Calculated properties

| Formula | Functional | Remark | Ehrlich-Schwoebel barrier by a hop (descent saddle less terrace saddle) [eV] |
|---|---|---|---|
| lone Pt adatom at a B-type step edge on the Pt(111) surface | RPBE | the same calculation in r2SCAN+rVV10 missed its lab check on barriers | 0.071 |